BiPoF (P3m1) was studied in HSE06, where its calculated least direct gap equals 0.87 eV.

KAlSiO4 (P31c) was studied in HSE06, where its calculated least direct gap equals 6.34 eV.

Within r²SCAN+rVV10, monoclinic MoNaO6V (#8) is found to have a calculated least direct gap of 3.13 eV.

Within r2SCAN, triclinic (H3O)Cs2(HSO4)(SO4)·H2O (#1) is found to have a calculated least direct gap of 5.67 eV.

Within HSE06, 1T-zirconium disulfide (#164) is found to have a calculated least direct gap of 2.39 eV.

monoclinic Au2Cu3Na5O10 (#12) was studied in HSE06, where its calculated least direct gap equals 2.43 eV.

Within HSE06, orthorhombic Ba2BeO3 (#63) is found to have a calculated least direct gap of 4.27 eV.

Within HSE06, tetragonal AsF3I2 (#82) is found to have a calculated least direct gap of 2.18 eV.

Within HSEsol, orthorhombic AgCl2Cs is found to have a calculated least direct gap of 4.07 eV, a density of 4.48 g/cm³ and an energy above competing phases of -3 meV/atom.

rhombohedral Hf2MgO6Sr (#146) was studied in PBE0, where its calculated least direct gap equals 7.36 eV, its density equals 7.30 g/cm³ and its energy above competing phases equals 80 meV/atom.

Within HSE06, cubic CdO6Pb2W is found to have a calculated least direct gap of 3.71 eV.

Within HSE06, orthorhombic H4Mg2Os (#63) is found to have a calculated least direct gap of 2.99 eV.